LaAu2GaAl (I-4m2, no. 119) by r2SCAN meta-GGA => unscreened free-carrier plasma energy ħω_p 5.30 eV, lowest of the three principal unscreened plasma energies 4.25 eV, ħω of the lowest plasmon 13.20 eV, −ε′/ε″ (633 nm) 0.29, α_s (opaque sample) 38 %, visible transmittance T_vis at a film thickness of 10 nm 27 %
Nd2Co2SiC (Immm, no. 71) by r2SCAN meta-GGA => unscreened free-carrier plasma energy ħω_p 1.81 eV, ħω of the lowest plasmon 14.76 eV, α_s (opaque sample) 48 %, visible transmittance T_vis at a film thickness of 10 nm 30 %, average interband ε₂ between 800 and 2500 nm 36